Computed values

Q: What does MACE-MPA-0 (machine-learned potential) give for Sc3Pd2Zn3Ga in P-6?
A: The arithmetic mean of the Voigt and Reuss shear moduli is 35.51 GPa, the Hill-averaged Young's modulus is 93.40 GPa, the c$_{11}$ is 139.5 GPa, the c$_{12}$ is 62.56 GPa, the c$_{13}$ is 71.72 GPa and the c$_{33}$ is 87.34 GPa.

Task: estimate the EAM (force field) result for CoAg in P21/m (remark: doubtful).
Answer: minimum optical phonon frequency ω$_{min}$ at the Γ point (imaginary modes negative) 57.20 cm^-1

Task: estimate the GGA-PBEsol result for TiMo3 in Fm-3m.
Answer: D(E) averaged from about 0.2 eV below to about 0.2 eV above E$_F$ 0.778 states/eV per atom and average band velocity magnitude at E$_F$ 5.839 10⁵ m/s

Q: What does HSE give for Lu$_4$S$_4$Te$_3$ in C2/m?
A: The ⟨d$_{NN}$⟩ (Lu site, 7-fold coordination) is 2.902 angstrom.

Q: What does GGA-PBEsol give for Au2Pb in Fd-3m (-1.5% biaxial strain in the (001) plane, other dimensions held)?
A: The energy relative to the unstrained structure is 7.388 meV/atom and the mean in-plane stress (negative in compression) is -3.873 GPa.

Task: estimate the GGA-PBEsol result for TaFe2P2 in P-3m1 (remark: without LO-TO splitting).
Answer: highest optical phonon frequency at Γ 474 cm^-1

Task: estimate the r²SCAN result for CuSe$_4$Zn$_3$ in P$\bar{4}$3m (remark: doubtful: the average over energy may be far from the value at the Fermi level itself, and can even change the other way).
Answer: D(E) averaged from about 0.2 eV below to about 0.2 eV above E$_F$ 0.608 states/eV per atom

Q: What does GGA-PBEsol give for CGaMo$_2$ in P$\bar{6}$m2 (+1.5% shear, axes [1$\bar{1}$00] and [11$\bar{2}$0])?
A: The average band velocity magnitude at E$_F$ is 3.660 10⁵ m/s, the energy relative to the unstrained structure is 0.944 meV/atom and the shear stress is 1.369 GPa.

Q: What does GGA-PBEsol give for FeCo2PtN in P4/mmm?
A: The volume is 11 Å3/atom.

Q: What does r2SCAN+D3(BJ) give for LaO$_4$Zn$_3$ in Pm$\bar{3}$n?
A: The volume is 12 Å3/atom.

Task: estimate the PET-OMAD-S (machine-learned potential) result for CaIrPb$_2$ in Cmcm ((001) plane strained biaxially by -2%).
Answer: energy relative to the unstrained structure 4.897 meV/atom and mean in-plane stress (negative in compression) -1.736 GPa

Task: estimate the PET-OMAD-S (machine-learned potential) result for NaO$_8$ScW$_2$ in P$\bar{3}$m1.
Answer: minimum optical phonon frequency ω$_{min}$ at the Γ point (imaginary modes negative) 39.05 cm^-1

Task: estimate the SOGGA result for TaPt5 in C2/m.
Answer: ΔH$_f$ -0.5 eV atom⁻¹

Q: What does r²SCAN give for FeO$_6$Pb$_2$Ta in Pmm2 (uniaxial strain ∥ [001]: +2%) (remark: not the ground state)?
A: The unit-cell edge length a is 3.942 angstrom, the unit-cell parameter b is 8.000 angstrom, the length of lattice vector c is 4.216 angstrom, the theoretical density is 9.334 g cm⁻³, the mean nearest-neighbour distance is 2.013 angstrom and the shortest bond length from Pb to its first coordination sphere is 2.376 angstrom.

Q: What does PET-MAD-S 1.6 (machine-learned potential) give for Ge$_2$SSnTe$_2$ in P$\bar{3}$m1?
A: The arithmetic mean of the Voigt and Reuss shear moduli is 28.60 GPa, the Hill-averaged Young's modulus is 71.77 GPa, the c$_{11}$ is 83.78 GPa, the c$_{12}$ is 27.86 GPa, the c$_{13}$ is 35.92 GPa and the c$_{33}$ is 71.95 GPa.

Q: What does GGA-PBEsol give for B2Al5As4Bi3 in R3m (on the lattice of B2Al5As4Sb3)?
A: The D(E) averaged from about 0.4 eV below to about 0.4 eV above E$_F$ is 0.153 states/eV per atom.

Q: What does HSE give for In$_3$MnNi$_2$ in P4/mmm (at 4.5 GPa)?
A: The volume is 16 Å3/atom.

Task: estimate the GGA-PBEsol result for CaMgO$_7$V$_2$ in C2.
Answer: incompressibility 84 GPa

Q: What does r²SCAN give for CrIr$_5$Sc$_6$ in Immm (at 6 GPa)?
A: The magnetization M is 0.3 μB per atom.

Q: What does HSE give for B$_2$LaTi$_2$ in I4/mmm?
A: The calculated E$_g$ is 0.0 eV.

Q: What does r²SCAN give for In5P2Bi2Sb in C2?
A: The ΔH$_f$ is -0.2 eV atom⁻¹.

Task: estimate the SevenNet-0 (machine-learned potential) result for CoRu$_3$W$_4$ in I4/mmm.
Answer: c$_{11}$ 282.2 GPa, c$_{12}$ 282.3 GPa, c$_{13}$ 285.1 GPa, c$_{33}$ 377.6 GPa and c$_{44}$ 50.28 GPa

Q: What does MACE-MPA-0 (machine-learned potential) give for InNb$_3$Ru$_4$ in R$\bar{3}$m (remark: without LO-TO splitting)?
A: The highest optical phonon frequency at Γ is 196 cm^-1.

Q: What does HSE give for Cd$_5$Mg$_2$Te$_7$ in R3m?
A: The calculated E$_g$ is 1.9 eV.